According to DFT (r2SCAN), As2BaO8Sn (C2/m) has a me*[010] of 0.39 m_e, an electron mass 2° off the a-axis of 0.52 m_e and an effective mass of electrons at an angle of 2° to the normal of the ab plane of 0.58 m_e. At the r²SCAN+rVV10 level, the rubidium barium tantalum oxide RbBaTaO4 (P2_1/m) shows a me*[010] of 0.65 m_e, an electron m* at 24° relative to [101] of 0.67 m_e and an electron m* at 15° relative to [10−1] of 0.83 m_e. According to r²SCAN+rVV10, C11H6ClMnO4S (P-1) has an electron mass 9° off the a-axis of 6.0 m_e and an effective mass of electrons at an angle of 12° to the normal of the ab plane of 16 m_e. According to r²SCAN+rVV10, the copper gold aluminum telluride CuAuAl2Te4 (Pmn2_1) has an effective electron mass in the a direction of 0.13 m_e, an electron m* (∥ c) of 0.17 m_e and a me*[010] of 0.20 m_e. According to r²SCAN+rVV10, the cadmium tin chloride CdSnCl4 (P2/m) has a me*[010] of 0.50 m_e, an electron effective mass me* at 2° from c of 0.51 m_e and an effective mass of electrons at an angle of 2° to the normal of the (100) plane of 3.2 m_e. At the DFT (r2SCAN) level, Cs3O8Te2Tl (P-3m1) shows a mn* parallel to the (001) plane of 0.58 m_e and an electron m* (∥ c) of 1.7 m_e. According to r²SCAN+rVV10, BaCuGdSeTe2 (Cmcm) has an effective electron mass in the a direction of 0.28 m_e, a me*[010] of 0.67 m_e and an electron m* (∥ c) of 1.0 m_e. At the r²SCAN+U level, K3V2MoO8 (P-3m1) shows a mn* parallel to the (001) plane of 2.2 m_e and an electron m* (∥ c) of 24 m_e. According to DFT (r2SCAN), the calcium platinum oxide Ca2Pt3O8 (C2/m) has a me*[010] of 1.2 m_e, an electron mass 16° off the a-axis of 2.6 m_e and an effective mass of electrons at an angle of 16° to the normal of the ab plane of 6.1 m_e. According to r²SCAN+U, the mercury iron fluoride HgFeF6 (P-1) has an electron m* at 8° relative to [11−1] of 1.7 m_e, an electron m* at 16° relative to [1−1−1] of 2.6 m_e and an electron m* at 9° relative to [1−11] of 27 m_e. At the r²SCAN+rVV10 level, the potassium scandium bromide K3ScBr6 (P2_1/c) shows a me*[010] of 9.6 m_e, an electron m* at 24° relative to [101] of 11 m_e and an electron m* at 12° relative to [10−1] of 16 m_e. At the DFT (r2SCAN) level, the cesium thallium silver fluoride Cs2Tl3AgF12 (R-3m) shows a mn* parallel to the (001) plane of 0.62 m_e and an electron m* (∥ c) of 0.72 m_e. According to r²SCAN+rVV10, H8N2O5S2 (Pnma) has a me*[010] of 2.6 m_e, an effective electron mass in the a direction of 3.3 m_e and an electron m* (∥ c) of 13 m_e. According to r²SCAN+U, the barium tin vanadium oxide Ba3Sn2VO9 (C2/m) has an effective electron mass in the a direction of 2.7 m_e and a me*[010] of 7.8 m_e. According to r²SCAN+rVV10, the lithium protactinium iodide Li3PaI7 (Cm) has an effective mass of electrons at an angle of 5° to the normal of the ab plane of 8.6 m_e and a me*[010] of 25 m_e. At the DFT (r2SCAN) level, BaLa2ZnS5 (I4/mcm) shows a mn* parallel to the (001) plane of 0.47 m_e and an electron m* (∥ c) of 1.1 m_e. At the DFT (r2SCAN) level, AsO3Sc (R3m) shows a mn* parallel to the (001) plane of 1.1 m_e and an electron m* (∥ c) of 2.2 m_e. According to r²SCAN+U, F5MoORb2 (I4mm) has a mn* parallel to the (001) plane of 14 m_e and an electron m* (∥ c) of 11 m_e. According to r²SCAN+rVV10, AtBr2K (R-3m) has a mn* parallel to the (001) plane of 1.7 m_e and an electron m* (∥ c) of 0.29 m_e. At the DFT (r2SCAN) level, Ag2Se2O7 (P21/c) shows a me*[010] of 0.41 m_e, an electron m* at 6° relative to [101] of 0.42 m_e and an electron m* at 15° relative to [10−1] of 0.48 m_e. According to DFT (r2SCAN), RbEr(SO4)2 (P-3) has a mn* parallel to the (001) plane of 0.59 m_e and an electron m* (∥ c) of 0.54 m_e. According to r²SCAN+rVV10, C20H26N10O14 (P-1) has a me*[010] of 4.2 m_e. At the r²SCAN+rVV10 level, Br3FGe2 (C2/m) shows a me*[010] of 0.31 m_e, an electron m* at 2° relative to [10−1] of 0.98 m_e and an effective mass of electrons at an angle of 21° to the normal of the ab plane of 1.4 m_e. At the r²SCAN+rVV10 level, the sodium lead gallium bromide NaPb2GaBr6 (R3) shows a mn* parallel to the (001) plane of 1.1 m_e and an electron m* (∥ c) of 1.0 m_e.